| Compound | System | Method | Remark | Result |
|---|---|---|---|---|
| surface step Ir(cyclo[C(CHCH3)CHCHCHCH])* → Ir* + cyclo[C(CHCH3)CHCHCHCH]* on N-precovered Ir(111) (3.9 N nm⁻²) | lateral cell area: 1.03 nm² | RPBE//rev-vdW-DF2 | this method puts whole depositions too far uphill | energy change of the surface reaction, each species adsorbed on its own 0.80 eV |
| reaction Al(hfac)(CH3)2* → Al(CH3)2* + hfac* on Al/Cu-terminated η2-CuAl(001) (axes b < c < a) | hfac: hexafluoroacetylacetonate | optB88-vdW//rev-vdW-DF2 | this method puts whole depositions too far uphill | energy change of the surface reaction, each species adsorbed on its own 0.83 eV |
| α-quartz SiO2(0001) with 9.7 geminal silanols per nm² | etch step (*O)SiF3 + CH3F(g) → *OCH3 + SiF4(g) (CH3F breaking the last Si-O back bond; once the site has reacted with 1 HF), 1.44 nm² cell | HSE06-D3(BJ)//r2SCAN+rVV10 with a ωB97M-V cluster correction | not checked against measurements; other bonds change too | net energy change from isolated reactants to isolated products 0.39 eV; relative energy of the adsorbed product state (separated reactants = 0) 0.14 eV |
| reaction Me-amd* → CH3CNCH3* + CH3N* on Al-terminated Ni2Al3(10-11) | Me-amd: N,N'-dimethylacetamidinate | RPBE//rev-vdW-DF2 | not checked against measurements | energy change of the surface reaction, each species adsorbed on its own -0.17 eV |